Task: estimate the PBEsol result for Zr8Cr in I4/mmm.
Answer: compression modulus 96 GPa

Task: estimate the r2SCAN+D3(BJ) result for C10H10F6IN2P in C2/m (-1% biaxial strain in the (100) plane) (remark: doubtful).
Answer: directionally averaged hole effective mass (harmonic mean) 1.692 m_e

Q: What does PET-OMat-S (machine-learned potential) give for Sc<sub>2</sub>Ni<sub>2</sub>Ge<sub>3</sub> in Cmcm, orthorhombic (remark: without LO-TO splitting)?
A: The highest Γ-point phonon frequency is 288 cm-1.

Q: What does LDA give for VCuCd<sub>2</sub> in P4/mmm, tetragonal (on the lattice of VCuGa2)?
A: The D(E) averaged from about 0.2 eV below to about 0.2 eV above E<sub>F</sub> is 0.995 states/eV per atom, the average Fermi velocity is 2.277 10⁵ m/s and the largest local spin magnetic moment μ<sub>spin</sub> is 0.003 Bohr magnetons.

Task: estimate the r2SCAN result for RbCd<sub>4</sub>Bi<sub>3</sub> in P4/mmm, tetragonal.
Answer: D(E) averaged from about 0.2 eV below to about 0.2 eV above E<sub>F</sub> 0.117 states/eV per atom

Q: What does SevenNet-l3i5 (machine-learned potential) give for HfV<sub>4</sub>C<sub>5</sub> in R-3m, rhombohedral?
A: The compression modulus is 291 GPa.

Q: What does HSE06+D3(BJ) give for Sn<sub>2</sub>Pt<sub>2</sub>S<sub>6</sub>TeSe in P1, triclinic (remark: doubtful: it includes the strain energy of another functional's geometry)?
A: The formation enthalpy is -0.53 eV per atom.

Q: What does PBEsol give for HfZrTaS<sub>6</sub> in R3, rhombohedral (remark: doubtful: it includes the strain energy of another functional's geometry)?
A: The formation enthalpy is -1.41 eV per atom.